Simulation summary

- amorphous Si3N4 with 4.3 NH2 and 4.3 NH per nm², reaction [C5H7O2]* + Hf(MeCp)2Me(OMe) → Me* + [C5H7O2]Hf(MeCp)2(OMe) (Hf(MeCp)2Me(OMe) = methoxo(methyl)bis(methylcyclopentadienyl)hafnium) at a full inhibitor layer of acetylacetone (enol) (bound by Hacac + NH2* → C5H7O2* + NH3; 3.4 per nm²), less one molecule per cell,, 1.16 nm² cell, gas at 10 Pa: transition-state theory on optB88-vdW//r2SCAN+rVV10 (remark: not checked against measurements; a higher saddle may lie on the way; an unconfirmed saddle; its edge-sharing tetrahedra may be unusually reactive; one patch of a glass that a learned potential made; the slab has a lower form; with estimated vibrations) base-10 logarithm of the per-site net rate in s⁻¹ at 150 °C, assuming no competing reactions -32.3, base-10 logarithm of the per-site net rate in s⁻¹ at 250 °C, assuming no competing reactions -27.1, base-10 logarithm of the per-site net rate in s⁻¹ at 350 °C, assuming no competing reactions -23.6
- amorphous SiO2 surface bearing 4.1 OH groups per nm², reaction O-[C5H13O2Si]* + Mo(NtBu)2(NMe2)2 → O-Mo(NtBu)2(NMe2)* + [C5H13O2Si]NMe2 (Mo(NtBu)2(NMe2)2 = bis(tert-butylimido)bis(dimethylamido)molybdenum) at a full inhibitor layer of trimethoxy(propyl)silane (bound by Si(nPr)(OMe)3 + H* → SiC5H13O2* + CH4O; 2.8 per nm²), 10 Pa gas pressure, 1.45 nm² cell: transition-state theory on HSE06-D3(BJ)//r2SCAN+rVV10 (remark: not checked against measurements; from a constrained structure, not a true saddle; one patch of a glass that a learned potential made; the final products' energy is unknown; the slab has a lower form; with estimated vibrations) base-10 logarithm of the per-site net rate in s⁻¹ at 150 °C, assuming no competing reactions -60.5, base-10 logarithm of the per-site net rate in s⁻¹ at 250 °C, assuming no competing reactions -50.5, base-10 logarithm of the per-site net rate in s⁻¹ at 350 °C, assuming no competing reactions -43.7
- clean Ru(0001) surface, reaction Ru(tmm)(CO)3 → Ru(tmm)(CO)2* + CO* (Ru(tmm)(CO)3 = tricarbonyl(trimethylenemethane)ruthenium) at a full inhibitor layer of benzenethiol (bound by PhSH → C6H5* + S* + ½ H2; 1.9 per nm²), 10 Pa gas pressure, 1.57 nm² cell: transition-state theory on rev-vdW-DF2//r2SCAN+rVV10 (remark: not checked against measurements; from a constrained structure, not a true saddle; the inhibitors move aside, over an unknown barrier; the top may be a constrained point on the way into the layer; with estimated vibrations) base-10 logarithm of the per-site net rate in s⁻¹ at 150 °C, assuming no competing reactions -10.0, base-10 logarithm of the per-site net rate in s⁻¹ at 250 °C, assuming no competing reactions -8.2, base-10 logarithm of the per-site net rate in s⁻¹ at 350 °C, assuming no competing reactions -7.0
- amorphous Al2O3 with 7.2 OH per nm², reaction SiMe3(NMe2) → SiMe3* + NMe2* (SiMe3(NMe2) = (dimethylamino)trimethylsilane), 1.11 nm² cell, gas at 10 Pa: transition-state theory on ωB97M-V//r2SCAN+rVV10 (remark: r2SCAN+rVV10 missed its lab check on sticking probabilities; one patch of a glass that a learned potential made; the product can fall back, so it assumes a further step that takes 1 s; the slab has a lower form; with estimated vibrations) base-10 logarithm of the per-site net rate in s⁻¹ at 150 °C, assuming no competing reactions -16.0, base-10 logarithm of the per-site net rate in s⁻¹ at 250 °C, assuming no competing reactions -16.0, base-10 logarithm of the per-site net rate in s⁻¹ at 350 °C, assuming no competing reactions -16.0, base-10 logarithm of the per-site net rate in s⁻¹ at 450 °C, assuming no competing reactions -16.0